Calculated properties

amorphous HfO₂ surface bearing 6.7 OH groups per nm², reaction O-H* + Hf(NMe2)4 → O-Hf(NMe2)3* + HNMe2 (Hf(NMe2)4 = tetrakis(dimethylamido)hafnium) at a full inhibitor layer of butylamine (bound by BuNH2 + OH* → C4H10N* + H2O; 4.2 per nm²), less one molecule per cell,, A = 1.19 nm², P = 10 Pa by transition-state theory on ωB97M-V//r²SCAN+rVV10 (remark: not checked against measurements; from a constrained structure, not a true saddle; one patch of a glass that a learned potential made; the top may be a constrained point on the way into the layer; with estimated vibrations) => Arrhenius activation energy of the reaction from the adsorbed state (250 °C) 0.58 eV, log10 of the rate constant of the reaction from the adsorbed state in s⁻¹ (250 °C) 1.9, log10 of the reaction probability per collision (250 °C) -9.0
the reaction 1/2 [IrCl3]2(g) + 1/2 SiH4(g) → Ir(s) + 1/2 SiHCl3(g) + 3/2 HCl(g) by RPBE//rev-vdW-DF2 (remark: this method missed its lab check, putting depositions too far uphill) => electronic reaction energy -2.89 eV, reaction free energy with each gas at 1 bar (200 °C) -3.51 eV, reaction free energy with each gas at 1 bar (300 °C) -3.64 eV, reaction free energy with each gas at 1 bar (400 °C) -3.76 eV
CO adsorbed on a (0001) ruthenium surface already carrying 9.8 CO per square nanometer, slab area 1.02 × 10⁻¹⁴ cm² per cell by optB88-vdW//rev-vdW-DF2 (remark: the same calculation in rev-vdW-DF2 missed its lab check on clean surfaces) => adsorption energy (negative if bound) -1.66 eV, change in adsorption energy from the clean surface (positive if weaker) 0.32 eV
α-cristobalite SiO2(101) with 4.9 F per nm², ligand transfer F* + SiHCl(CH3)2 → Cl* + SiHF(CH3)2, which hands Cl to a top Si atom (originally bonded to 3 O and 1 F), 1.63 nm² cell by r²SCAN+rVV10 => Cl-Si distance at the transition state (a bond that the reaction forms) 2.34 Å, Si-F distance at the transition state (a bond that the reaction forms) 1.95 Å, Si-Cl distance at the transition state (a bond that the reaction breaks) 2.52 Å, F-Si distance at the transition state (a bond that the reaction breaks) 1.73 Å, lower bound on the transition state's imaginary frequency 165 cm-1